First-principles data

compound & system & theory & remark & Mo 3d core-level shift (CLS) referenced to the ideal bulk crystal [eV] \\
\hline
2H-molybdenum disulfide & O on the S site next to N on the S site, 2H polytype, at the measured lattice, charge -1, atom: Mo with 1 N at 2.02 Å, 1 O at 2.08 Å and 4 S at 2.41 to 2.42 Å, 2.0 Å from the defect & PBEsol ΔSCF on r2SCAN geometries & such values missed their lab check, which had only other elements & -0.20 \\